compound	space group	theory	bulk modulus K [GPa]
Co4AgTi5	P4/mmm	GGA-PBEsol	162